Calculated properties

## ordered Al0.5Ga0.5P(11-20) surface [P3m1], thickness t = 3.9 Å
DFT-PBE results
surface energy γ: 0.61 J/m2

## Cu2GeO4 [Fddd], antimony atom occupying a copper lattice site (Sb_Cu), 1 of 8 replaced
PBE+D3(BJ)+U results
remark: doubtful: the moment doesn't fit the electron count, so bands are partly filled on this k-mesh
net spin magnetisation per cell: 0.571 μ_B
largest atomic spin magnetic moment: 0.676 μ_B

## ordered Si0.5Ge0.5 [R-3m]
HSE06@PBE results
computed E_g^dir: 1.521 eV

## Al2GaIn3N6 [P1], oxygen atom occupying a nitrogen lattice site (O_N) (site 2 of 6), 1 of 12 replaced
SCAN results
remark: doubtful: it includes the strain energy of another functional's geometry
substitution energy E_sub: -1.92 eV

## MgFeF4 [Cmmm], (100) surface, 10.0 Å film
PET-OMat-S (machine-learned potential) results
surface energy γ: 0.58 J/m2

## Heusler TiFe2Sn [Fm-3m], (110) surface, 10.5 Å film
DFT-r2SCAN results
remark: doubtful
computed VBM–CBM gap: 0.00 eV

## CoNiRuSi6(100) surface [Imm2], thickness t = 5.7 Å
PET-OMat-S (machine-learned potential) results
surface energy γ: 1.42 J/m2

## theta-alumina(001) surface, thickness t = 10.9 Å
DFT (LDA) results
computed VBM–CBM gap: 2.77 eV
experimental value: bulk Al2O3 (θ, C2/m): band gap = 7.4 eV

## SrCaSi [Pnma], neutral Ca interstitial, 24-atom cell, from the pure elements
MACE-MPA-0 (machine-learned potential) results
formation energy: 2.02 eV

## AlCu(11-20) surface [P-6m2], thickness t = 11.0 Å
DFT-PBEsol results
remark: doubtful: the k-mesh, or the interpolation on it, may be too coarse
surface energy γ: 1.24 J/m2

## AlBP2 [C2/m], (100) surface, 11.8 Å film
DFT-PBEsol results
surface energy γ: 0.79 J/m2

## beta-zirconium monosilicide(010) surface, thickness t = 14.9 Å
WC results
remark: doubtful: it includes the strain energy of another functional's geometry
surface energy γ: 2.16 J/m2

## BaCa2S3(11-20) surface [P-3m1], thickness t = 4.1 Å
PET-OMat-S (machine-learned potential) results
surface energy γ: 0.56 J/m2

## AuInTe2(11-20) surface [P3m1], thickness t = 6.9 Å
DFT-PBE results
electron affinity χ: 4.23 eV

## 3C-silicon carbide(110) surface, film thickness: 9.3 Å, termination: H
DFT-PBE results
E_vac − E_VBM: 5.09 eV

## rutile VO2 [P42/mnm], (100) surface, 9.1 Å film
PW91 results
net magnetization: 0.33 μ_B/atom

## geikielite (magnesium titanate) [R-3], (11-20) slab, thickness t = 7.6 Å
DFT-r2SCAN results
electron affinity χ: 3.99 eV

## CoNi2Cu2 [I4/mmm], (110) surface, 3.5 Å film
DFT-PBEsol results
workfunction: 4.91 eV

## In3SSe2 [Cm], sheet, 1 layer thick
HSE06@PBE results
computed E_g^dir: 2.484 eV

## tantalum pentoxide(100) surface [Pmmn], thickness t = 9.6 Å
DFT-PBEsol results
mean nearest-neighbour distance: 1.916 Å
height difference between the highest and lowest nuclei in the film: 8.609 Å
shortest interatomic contact: 1.858 Å

## Ag2Sc, (001) film, thickness t ≈ 14 Å
DFT-r2SCAN results
DOS near E_F (about ±0.2 eV): 0.688 states/eV per atom

## Pb2Sc2Se5 [P-3m1], Cl substituting for Se (next to 3 Sc), 1 in 20
rev-vdW-DF2 results
lattice parameter along the a axis: 4.002 Å
unit cell dimension c: 17.04 Å
⟨d⟩ from the doped site to its 3 NNs: 2.671 Å
ΔV_atom/V_atom: -0.700 %

## WMo [Cmmm], (010) surface, 6.7 Å film
WC results
remark: doubtful: it includes the strain energy of another functional's geometry
surface energy γ: 3.46 J/m2

## α-gallium oxide(0001) surface, thickness t = 6.8 Å
DFT-PBE results
electron affinity χ: 4.23 eV
experimental value: Ga2O3 (β): electron affinity = 4 eV (bulk)